DFT results

Within r2SCAN, interstitial O near the interface of Al2O3 on Ge(001) (0.5 Å into the Ge from interface 2, the lower (001) face of Ge against Al2O3, bonded to 3 Ge at charge 0, bonded to 1 Al + 2 Ge at charge -2) (remark: one site in one model; shallow levels aren't counted) is found to have a stable defect charge state q from VBM to CBM of Ge of 0.00 e.